Computed values

DFT (PBEsol) run on Hf3Nb2C3N2, (110) film, about 9 Å thick (on the ordered crystal's own axes) finished: work function = 3.11 eV
rev-vdW-DF2 run on Ag₂CuSbSe₄(100) surface (#121), 14.3 Å film finished: work function = 5.05 eV
DFT (PBEsol) run on Ca2Sn2AsP (P4mm), (110) surface, 5.9 Å film finished: work function = 4.00 eV
HSE06 hybrid DFT run on lanthanum hafnium germanide (LaHfGe₃) (#194), (112̄0) face, 9.6 Å film finished: work function = 4.06 eV
HISS run on Fe₃PtNi₂ intermetallic, (110) slab, about 7 Å thick (on the ordered crystal's own axes) (remark: doubtful) finished: work function = 4.41 eV
HSE06 hybrid DFT run on SrCa2Zn2Ga2 (R-3m), (11-20) surface, 9.0 Å film finished: work function = 3.30 eV
r2SCAN meta-GGA run on vanadium monophosphide(100) surface (#109), 14.1 Å film finished: work function = 4.78 eV
DFT-LDA run on BaAuZn2Si (I4mm), (100) surface, 8.8 Å film finished: work function = 3.71 eV